Computed values

r2SCAN+rVV10 run on dehydrated amorphous SiO₂ with 1.4 free OH groups per nm² and strained, exposed Si atoms, reaction Ru(EtCp)2 → RuC14H17* + H* (Ru(EtCp)2 = bis(ethylcyclopentadienyl)ruthenium) at a full inhibitor layer of (dimethylamino)trimethylsilane (bound by SiMe3(NMe2) → SiC3H9* + C2H6N*; 0.7 per nm²), 1.45 nm² periodic slab model (remark: an unconfirmed saddle; one patch of a glass that a learned potential made; the slab has a lower form) finished: Bader charge of the reacting O atom at the transition state = -1.56 e, Bader charge of the reacting Si atom at the transition state = 3.28 e, Bader charge of the reacting C atom at the transition state = -0.76 e, Bader charge of the reacting H atom at the transition state = 0.41 e